DFT results

orthorhombic copper aluminium ditelluride in Pmm2, #25
functional: r2SCAN meta-GGA
V/N: 27.4 Å3/atom

beta-silver gallate, biaxially strained by -0.5% in the (100) plane
functional: DFT (PBEsol)
remark: doubtful: the gap is so narrow that the bands may be inverted
orientationally averaged effective hole mass (harmonic average): 6.105 mₑ